Simulation summary

fluorite-type PtSn2 (space group Fm-3m), -0.8% biaxial strain in the (001) plane; PBE+SOC; DOS within ~0.2 eV of EF: 0.341 states/eV per atom; mean Fermi velocity ⟨vF⟩: 8.396 10⁵ m/s
TiSiTe₂ (space group No. 25), under 1.5 GPa; rev-vdW-DF2; density of states at the Fermi energy: 0.526 states/eV per atom
Cu₂SnS₃ (space group No. 8), Cm atomic arrangement; PET-OMAD-S (machine-learned potential); modulus of rigidity (Hill average): 16.75 GPa; modulus of elasticity (Hill average): 46.58 GPa; highest Gamma-point phonon wavenumber of the calculated cell: 322.3 cm^-1; energy relative to the ordered Cc structure: 57.40 meV atom⁻¹; Poisson's ratio from the Hill-averaged bulk and shear moduli: 0.391; longitudinal acoustic velocity (polycrystalline average): 4.389 km s⁻¹; vs experiment: Cu2SnS3 (high-temperature cubic, F-43m): longitudinal speed of sound = 4.95 km/s (polycrystal, ultrasonic)
rock-salt TiC (space group No. 225); rev-vdW-DF2 (remark: without LO-TO splitting); ω_max(Γ): 521 cm^-1
K₃PtO₂ (space group No. 136); GGA-PBE; enthalpy of formation: -1.0 eV per atom
Sn₂Si₅ (space group No. 160); r²SCAN+rVV10; DOS within ~0.4 eV of EF: 0.117 states/eV per atom
SnGe3Te4 (space group C2/m), +0.8% uniaxial strain along [001]; PET-MAD-S 1.6 (machine-learned potential); atomic volume: 28 Å³/atom
Co₂PdNiGe₄ (space group No. 6), (001)-plane biaxial strain: +1.5%, cell clamped out of plane; GGA-PBEsol; DOS within ~0.2 eV of EF: 0.448 states/eV per atom; strain energy: 6.733 meV atom⁻¹; average in-plane stress (tensile positive): 5.194 GPa
TiTaSiGe (space group No. 47), (010)-plane biaxial strain: -1%; MACE-MPA-0 (machine-learned potential); atomic volume: 16 Å³/atom
Cs2RbAsBr6 (space group Fm-3m), +1.5% biaxial strain in the (001) plane, other dimensions held; GGA-PBE; calculated smallest valence-to-conduction band gap at the same k-point: 2.882 eV
Ga6PAs5 (space group Cm), -1.5% biaxial strain in the (001) plane; GGA-PBE; conduction-band effective mass: 0.03 m₀
Ti₄Al₃C₆ (space group No. 194), same cell size and shape as Zr₄Al₃C₆; GGA-PBEsol; average nearest-neighbor distance ⟨dNN⟩: 2.144 Å; Ti-site bond length averaged over the 6 nearest neighbours: 2.324 Å
Mo₇RuN₈ (space group No. 164), (0001)-plane biaxial strain: -1%; r2SCAN meta-GGA; DOS within ~0.4 eV of EF: 0.447 states/eV per atom
TiVO4 (space group I-4m2); GGA-PBE; magnetic moment per atom: 0.2 μB/atom
BaCa₂PAs (space group No. 99), (100)-plane biaxial strain: -1.6%; GGA-PBE; atomic volume: 36 Å³/atom
Na₂CaOF₂ (space group No. 123), (001)-plane biaxial strain: +1%; GW (G₀W₀@PBEsol); calculated bandgap: 4.6 eV